Simulation summary

When unstrained La2Ti2O7 (P21) is measured, the optical gap is 4.0 eV. At the DFT-PBE level, La2Ti2O7 pyrochlore (+3% biaxial (001) strain at constant perpendicular cell length) shows a theoretical electronic band gap of 2.6 eV.